Compound & Theory & Remark & TS Nb···Br distance (bond cleavage) [Å] & ν_imag of the transition state (magnitude, slab frozen) [cm^-1] & net atomic Bader charges summed over the adsorbate in the transition state [e] & Change in forward activation energy on including zero-point energy [eV] \\
\hline
NbBr5* → NbBr4* + Br* on the Si-terminated NbSi2(10-12) surface & rev-vdW-DF2 & it probably has a faster way to split & 3.16 & 92 & -1.19 & -0.01 \\